Q: What does r2SCAN+rVV10 give for CF3 adsorbate on the clean (111) surface of iridium (coverage 0.98 per nm², intact)?
A: The net Bader charge on the adsorbate is -0.34 e, the work function change on adsorption is 0.36 eV and the magnitude of the adsorbate's Hirshfeld spin moment is 0.00 μB.